Task: estimate the HSE06 with spin–orbit coupling result for wurtzite boron phosphide (P6_3mc, #186).
Answer: intrinsic carrier concentration at 900 K 1.2e+15 cm^-3